- Au2In3Sn (space group R-3m), R-3m order with 50% unlike pairs: r2SCAN+SOC density of states within about 0.4 eV of the Fermi level 0.307 states/eV per atom
- TiRuO4 (space group P21/c), +1.12% shear strain between [001] and [010]: PBEsol density of states within about 0.4 eV of the Fermi level 0.648 states/eV per atom, spin polarisation near the Fermi level -12.51 %, largest spin moment on one atom 0.336 μB, energy relative to the unstrained cell 0.472 meV/atom, shear stress 1.423 GPa
- rhombohedral Co₆MnO₈ (space group R3̄m): PBE (remark: doubtful) density of states within about 0.4 eV of the Fermi level 0.982 states/eV per atom, largest spin moment on one atom 2.505 μB
- tetragonal Co₂Ni₃Si₁₀ (space group I4/mmm), -4.5% biaxial strain in the (001) plane: r2SCAN density of states within about 0.4 eV of the Fermi level 0.180 states/eV per atom, energy relative to the unstrained cell 42.90 meV/atom, mean in-plane stress, positive in tension -12.22 GPa